First-principles data

- KMnCl3 (I4/mcm, no. 140), neutral point defect V_{Cl} (2-fold site), 30-atom cell: LDA calculated width of the largest electronic gap close to EF 1.892 eV, calculated HOMO-LUMO energy gap ΔEHL 0.000 eV
- ordered Cd0.75Zn0.25Se0.5Te0.5 (Pm, no. 6), neutral point defect V_{Cd} (site 3 of 3), 32-atom cell: PBEsol (remark: doubtful: the moment doesn't fit the electron count, so bands are partly filled on this k-mesh) calculated width of the largest electronic gap close to EF 0.468 eV, calculated HOMO-LUMO energy gap ΔEHL 0.000 eV